Simulation summary

crystal, symmetry, system, method, result
orthorhombic titanium tungsten silicide (Ti2WSi6), C222, -, PET-MAD-S 1.6 (machine-learned potential), formation energy -0.44 eV per atom
monoclinic ordered Hf0.25Ti0.75O2, P2/m, -, DFT-LDA, calculated widest gap near the Fermi level 2.019 eV; calculated gap between filled and empty levels 2.019 eV
hexagonal tantalum digermanide(0001) surface, P6222, 6.7 Å thick, DFT (PBEsol), surface energy 2.03 J/m²
orthorhombic Sr-Ag compound SrAg2(110) surface, Imma, 4.0 Å thick, r2SCAN meta-GGA, work function 2.82 eV